First-principles data

Si(111):F (1 F on each outermost Si), recoil ejection of F from the surface, kick along the outward normal to the F atom, which has 1 F-Si bond to the surface and is outermost, 1.15 nm² cell at 0 K, one trajectory after a recoil of 6.78 eV by r²SCAN molecular dynamics -> height gained by the fluorine atom after 6.83 fs 0.53 Å, height gained by the fluorine atom after 15.27 fs 1.06 Å, height gained by the fluorine atom after 24.36 fs 1.50 Å, height gained by the fluorine atom after 38.66 fs 2.03 Å, height gained by the fluorine atom after 57.01 fs 2.56 Å
fluorinated monoclinic ZrO2(001), with 7.5 bridging F per nm², recoil ejection of F from the surface, kick along the outward normal to the F atom, which has 2 F-Zr bonds to the surface and is outermost, 1.07 nm² cell at 0 K, one trajectory after a recoil of 8.43 eV by r²SCAN molecular dynamics (remark: the fragment may still share charge with the slab where its flight was stopped) -> height gained by the fluorine atom after 5.94 fs 0.54 Å, height gained by the fluorine atom after 12.47 fs 1.07 Å, height gained by the fluorine atom after 18.62 fs 1.52 Å, height gained by the fluorine atom after 27.01 fs 2.05 Å, height gained by the fluorine atom after 36.57 fs 2.58 Å, height gained by the fluorine atom after 45.35 fs 3.02 Å
fluorinated α-Al2O3(0001), with 15.3 bridging F per nm², recoil ejection of F from the surface, kick along the outward normal to the F atom, which has 2 F-Al bonds to the surface and is outermost, 1.37 nm² cell at 0 K, one trajectory after a recoil of 9.357 eV by r²SCAN molecular dynamics -> height gained by the fluorine atom after 5.65 fs 0.54 Å, height gained by the fluorine atom after 11.98 fs 1.07 Å, height gained by the fluorine atom after 18.1 fs 1.51 Å, height gained by the fluorine atom after 26.81 fs 2.03 Å, height gained by the fluorine atom after 37.33 fs 2.55 Å, height gained by the fluorine atom after 49.78 fs 3.06 Å
fluorinated monoclinic HfO2(001), with 7.6 bridging F per nm², recoil ejection of F from the surface, kick 25° from the outward normal at a random open azimuth to the F atom, which has 2 F-Hf bonds to the surface and is outermost, 1.06 nm² cell at 0 K, one trajectory after a recoil of 9.732 eV by r²SCAN molecular dynamics (remark: the fragment may still share charge with the slab where its flight was stopped) -> height gained by the fluorine atom after 6.46 fs 0.57 Å, height gained by the fluorine atom after 12.52 fs 1.04 Å, height gained by the fluorine atom after 19.29 fs 1.51 Å, height gained by the fluorine atom after 28.14 fs 2.05 Å, height gained by the fluorine atom after 37.97 fs 2.57 Å, height gained by the fluorine atom after 47.07 fs 3.00 Å
alpha-cristobalite SiO2 (101) (fluorine coverage: 4.9 atoms/nm²), recoil ejection of F from the surface, kick 25° from the outward normal at a random open azimuth to the F atom, which has 1 F-Si bond to the surface and is outermost, 1.63 nm² cell at 0 K, one trajectory after a recoil of 8.116 eV by r²SCAN molecular dynamics -> height gained by the fluorine atom after 7.41 fs 0.56 Å, height gained by the fluorine atom after 15.56 fs 1.04 Å, height gained by the fluorine atom after 26.57 fs 1.51 Å, height gained by the fluorine atom after 43.82 fs 2.06 Å, height gained by the fluorine atom after 61.56 fs 2.52 Å